Simulation summary

[HSE06] monoclinic GaIn4PSb4(0 1 0) surface in Cm, 6.7 Å thick: theoretical direct gap Eg,dir = 1.127 eV
[sX-LDA] BaCaAsF, (101) film, about 8 Å thick (on the ordered crystal's own axes): theoretical direct gap Eg,dir = 1.683 eV
[vdW-DF-cx] hexagonal lanthanum fluorosulfide in P-6m2: theoretical direct gap Eg,dir = 1.595 eV [observed: LaSF (tetragonal, PbFCl type, P4/nmm): optical gap = 3.0 eV (diffuse reflectance)]
[PBEsol] orthorhombic Au2TlRbI4 in I222: theoretical direct gap Eg,dir = 2.455 eV
[r²SCAN] Cs3BAs2 in C2/c, (110) surface, 20.2 Å film: theoretical direct gap Eg,dir = 1.731 eV
[N12] hexagonal AlB2N3 in P63/mcm: theoretical direct gap Eg,dir = 3.212 eV
[HSE06] rhombohedral Bi2HgRb2Cs2 in R-3m: theoretical direct gap Eg,dir = 0.995 eV
[HISS] monoclinic SrAsH in P21/m: theoretical direct gap Eg,dir = 1.694 eV, harmonic mean of the directional hole effective masses = 0.290 m_0